Calculated properties

At the DFT-HSE06 level, a Si dangling bond (backed by three Si, a centre of the Pb family) near the interface of SiO2 on pseudomorphic Si0.75Ge0.25(110) with the in-plane lattice constant of Si (0.9 Å into the Si0.75Ge0.25 from interface 1, total charge 0, reaction: Si• + H2S → Si-SH + H) (remark: one path at one site in one model; the bonds that change differ from those named; the released atom ends up bonded, not free; the products have a lower arrangement; not checked against measurements) shows an energy change from the isolated neutral dangling bond and gaseous H2S to the final state of 0.71 eV.
According to LC-ωPBE, a near-interface Si dangling bond with three O neighbours in SiO2/Si(001) (model 2) (2.6 Å into the amorphous SiO2 from interface 1, total charge 0, reaction: Si• + H2S → Si-SH + H) (remark: one path at one site in one model; the bonds that change differ from those named; the released atom ends up bonded, not free; an end point may not be fully relaxed; not checked against measurements) has an energy change from the isolated neutral dangling bond and gaseous H2S to the final state of -0.17 eV.
At the LC-ωPBE level, a C dangling bond (three Si back bonds) near the interface of SiO2 with the polar faces of 4H-SiC (0.8 Å into the 4H-SiC from interface 2, the C face, (000-1), of 4H-SiC against SiO2, total charge 0, reaction: C• + H2S → C-SH + H) (remark: one path at one site in one model; the bonds that change differ from those named; the end is hardly a minimum; not checked against measurements) shows an energy change from the isolated neutral dangling bond and gaseous H2S to the final state of 2.66 eV.